{"compound": "tetragonal EuCo2P2", "space_group": "I4/mmm, no. 139", "method": "DFT-PBE", "maximum local magnetic moment [Bohr magnetons]": 6.67, "saturation magnetic polarisation Js [T]": 0.00, "absolute DOS spin polarization at EF [%]": 0.0, "energetic preference for ferromagnetism over the lowest-lying alternative ordering [meV per magnetic atom]": -4}
{"compound": "hexagonal TiTcSi", "space_group": "P-62m, no. 189", "method": "DFT (r2SCAN)", "net spin moment [Bohr magnetons per atom]": 0.12}
{"compound": "Li3Zn2Bi2", "space_group": "I-42d", "method": "the learned potential PET-MAD, at its own relaxed structure and not DFT's", "equilibrium volume predicted by a machine-learned interatomic potential [Å^3/atom]": 21.46, "formation energy ΔEf with structures relaxed and evaluated by a machine-learned interatomic potential [eV/atom]": -0.276, "energy relative to competing phases from a machine-learning potential at its own optimized geometries [meV per atom]": 126}
{"compound": "monoclinic Rb2SnBr6", "space_group": "C2/m, no. 12", "method": "vdW-DF3-opt2", "V/N [Å^3/atom]": 33.1}